{"compound": "CeCo2As2", "space_group": "I4/mmm", "method": "DFT (r2SCAN)", "absorption of a small sphere in water (400 to 700 nm) [μm²/μm³]": 18, "absorption of a small sphere in water (700 to 1350 nm) [μm²/μm³]": 4.9}
{"compound": "MgPd4Pt", "space_group": "Cmmm, orthorhombic", "method": "DFT (r2SCAN)", "absorption of a small sphere in water (400 to 700 nm) [μm²/μm³]": 16, "absorption of a small sphere in water (700 to 1350 nm) [μm²/μm³]": 3.2}
{"compound": "MoPdPt", "space_group": "Pmmn, orthorhombic", "method": "DFT (r2SCAN)", "absorption of a small sphere in water (400 to 700 nm) [μm²/μm³]": 7.4, "absorption of a small sphere in water (700 to 1350 nm) [μm²/μm³]": 3.2}
{"compound": "BaSr2Au9", "space_group": "R-3m, rhombohedral", "method": "DFT (r2SCAN)", "absorption of a small sphere in water (400 to 700 nm) [μm²/μm³]": 32, "absorption of a small sphere in water (700 to 1350 nm) [μm²/μm³]": 4.4}
{"compound": "Sc2Pt2In3Ga", "space_group": "Cm", "method": "DFT (r2SCAN)", "absorption of a small sphere in water (400 to 700 nm) [μm²/μm³]": 15, "absorption of a small sphere in water (700 to 1350 nm) [μm²/μm³]": 5.1}
{"compound": "W2MoCr", "space_group": "P4/mmm, tetragonal", "method": "DFT (r2SCAN)", "absorption of a small sphere in water (400 to 700 nm) [μm²/μm³]": 9.3, "absorption of a small sphere in water (700 to 1350 nm) [μm²/μm³]": 3.9}
{"compound": "PrPtSi", "space_group": "I41md", "method": "DFT (r2SCAN)", "absorption of a small sphere in water (400 to 700 nm) [μm²/μm³]": 24, "absorption of a small sphere in water (700 to 1350 nm) [μm²/μm³]": 6.3}
{"compound": "ScMnCu4In2", "space_group": "P4/mmm, tetragonal", "method": "DFT (r2SCAN)", "absorption of a small sphere in water (400 to 700 nm) [μm²/μm³]": 18, "absorption of a small sphere in water (700 to 1350 nm) [μm²/μm³]": 5.1}
{"compound": "Sc6Ge2SbTe3", "space_group": "C2/m, monoclinic", "method": "DFT (r2SCAN)", "absorption of a small sphere in water (400 to 700 nm) [μm²/μm³]": 14, "absorption of a small sphere in water (700 to 1350 nm) [μm²/μm³]": 4.1}
{"compound": "La2In3Al2", "space_group": "C2/m, monoclinic", "method": "DFT (r2SCAN)", "absorption of a small sphere in water (400 to 700 nm) [μm²/μm³]": 13, "absorption of a small sphere in water (700 to 1350 nm) [μm²/μm³]": 3.9}
{"compound": "Mn3ZnN antiperovskite", "method": "DFT (r2SCAN)", "absorption of a small sphere in water (400 to 700 nm) [μm²/μm³]": 16, "absorption of a small sphere in water (700 to 1350 nm) [μm²/μm³]": 5.4}
{"compound": "Ca2P", "space_group": "I4/mmm, tetragonal", "method": "r2SCAN+rVV10", "absorption of a small sphere in water (400 to 700 nm) [μm²/μm³]": 5.7, "absorption of a small sphere in water (700 to 1350 nm) [μm²/μm³]": 2.9}
{"compound": "Ca5Pd2Sb", "space_group": "I4/mcm", "method": "DFT (r2SCAN)", "absorption of a small sphere in water (400 to 700 nm) [μm²/μm³]": 23, "absorption of a small sphere in water (700 to 1350 nm) [μm²/μm³]": 11}
{"compound": "Zr3CSb", "space_group": "Cmcm", "method": "DFT (r2SCAN)", "absorption of a small sphere in water (400 to 700 nm) [μm²/μm³]": 16, "absorption of a small sphere in water (700 to 1350 nm) [μm²/μm³]": 5.4}
{"compound": "YMg3Pt2", "space_group": "C2/m, monoclinic", "method": "DFT (r2SCAN)", "absorption of a small sphere in water (400 to 700 nm) [μm²/μm³]": 25, "absorption of a small sphere in water (700 to 1350 nm) [μm²/μm³]": 4.4}
{"compound": "Ta5Mo4Cr", "space_group": "P4/mmm, tetragonal", "method": "DFT (r2SCAN)", "absorption of a small sphere in water (400 to 700 nm) [μm²/μm³]": 13, "absorption of a small sphere in water (700 to 1350 nm) [μm²/μm³]": 4.7}
{"compound": "MgRh3Ge7", "space_group": "R-3c, rhombohedral", "method": "DFT (r2SCAN)", "absorption of a small sphere in water (400 to 700 nm) [μm²/μm³]": 10, "absorption of a small sphere in water (700 to 1350 nm) [μm²/μm³]": 3.9}
{"compound": "MoCo2Zn", "space_group": "P4/mmm", "method": "DFT (r2SCAN)", "absorption of a small sphere in water (400 to 700 nm) [μm²/μm³]": 10, "absorption of a small sphere in water (700 to 1350 nm) [μm²/μm³]": 4.6}
{"compound": "Sr4AuN2", "space_group": "Cmcm, orthorhombic", "method": "r2SCAN+rVV10", "absorption of a small sphere in water (400 to 700 nm) [μm²/μm³]": 23, "absorption of a small sphere in water (700 to 1350 nm) [μm²/μm³]": 7.6}
{"compound": "Zr2Ag", "space_group": "I4/mmm, tetragonal", "method": "DFT (r2SCAN)", "absorption of a small sphere in water (400 to 700 nm) [μm²/μm³]": 13, "absorption of a small sphere in water (700 to 1350 nm) [μm²/μm³]": 4.2}
{"compound": "Sr2PdAu7", "space_group": "P-4m2, tetragonal", "method": "DFT (r2SCAN)", "absorption of a small sphere in water (400 to 700 nm) [μm²/μm³]": 23, "absorption of a small sphere in water (700 to 1350 nm) [μm²/μm³]": 7.7}
{"compound": "LaCu2Zn2", "space_group": "I4/mmm, tetragonal", "method": "DFT (r2SCAN)", "absorption of a small sphere in water (400 to 700 nm) [μm²/μm³]": 25, "absorption of a small sphere in water (700 to 1350 nm) [μm²/μm³]": 3.1}
{"compound": "BaIrZn2Ge", "space_group": "P4/mmm, tetragonal", "method": "DFT (r2SCAN)", "absorption of a small sphere in water (400 to 700 nm) [μm²/μm³]": 11, "absorption of a small sphere in water (700 to 1350 nm) [μm²/μm³]": 5.4}
{"compound": "CoNi", "space_group": "P-6m2, hexagonal", "method": "DFT (r2SCAN)", "absorption of a small sphere in water (400 to 700 nm) [μm²/μm³]": 11, "absorption of a small sphere in water (700 to 1350 nm) [μm²/μm³]": 3.7}
{"compound": "RuPd", "space_group": "P4/nmm, tetragonal", "method": "DFT (r2SCAN)", "absorption of a small sphere in water (400 to 700 nm) [μm²/μm³]": 6.9, "absorption of a small sphere in water (700 to 1350 nm) [μm²/μm³]": 1.9}
{"compound": "MoMnRuAl", "space_group": "F-43m, cubic", "method": "DFT (r2SCAN)", "absorption of a small sphere in water (400 to 700 nm) [μm²/μm³]": 11, "absorption of a small sphere in water (700 to 1350 nm) [μm²/μm³]": 4.8}
{"compound": "La8GeP3Te4", "space_group": "R-3m, rhombohedral", "method": "r2SCAN+rVV10", "absorption of a small sphere in water (400 to 700 nm) [μm²/μm³]": 9.6, "absorption of a small sphere in water (700 to 1350 nm) [μm²/μm³]": 12}
{"compound": "SrNi4B4", "space_group": "P42/n, tetragonal", "method": "DFT (r2SCAN)", "absorption of a small sphere in water (400 to 700 nm) [μm²/μm³]": 20, "absorption of a small sphere in water (700 to 1350 nm) [μm²/μm³]": 6.1}
{"compound": "ZrIrPdGa", "space_group": "I-4m2", "method": "DFT (r2SCAN)", "absorption of a small sphere in water (400 to 700 nm) [μm²/μm³]": 10, "absorption of a small sphere in water (700 to 1350 nm) [μm²/μm³]": 3.3}
{"compound": "CuAu5", "space_group": "P4/mmm, tetragonal", "method": "DFT (r2SCAN)", "absorption of a small sphere in water (400 to 700 nm) [μm²/μm³]": 32, "absorption of a small sphere in water (700 to 1350 nm) [μm²/μm³]": 0.92}
{"compound": "K(NH3)2S", "space_group": "C2/c", "method": "r2SCAN+rVV10", "absorption of a small sphere in water (400 to 700 nm) [μm²/μm³]": 11, "absorption of a small sphere in water (700 to 1350 nm) [μm²/μm³]": 13}
{"compound": "CaRhGe3", "space_group": "Cmmm", "method": "DFT (r2SCAN)", "absorption of a small sphere in water (400 to 700 nm) [μm²/μm³]": 19, "absorption of a small sphere in water (700 to 1350 nm) [μm²/μm³]": 8.1}